formula  symmetry  system  functional  remark  ΔE relative to R3̄m [meV atom⁻¹]
TiZrO₄  I4₁/a  -  MACE-MPA-0 (machine-learned potential)  -  -168.4
CdCl2  P-3m1  -  PBEsol+D3(BJ)  doubtful: it includes the strain energy of another functional's geometry  -0.22
zinc-blende GaP  F-43m  -  GGA-PBEsol  -  -128.2
Mg₃ZnO₄  P4/mmm  -  RPBE  -  -1.78
SiGe  P6₃/mmc  -  PET-OMAD-S (machine-learned potential)  -  263.6
3R graphite (C)  -  started as C2/m  PET-OMAD-S (machine-learned potential)  doubtful: it includes the strain energy of another functional's geometry  -0.01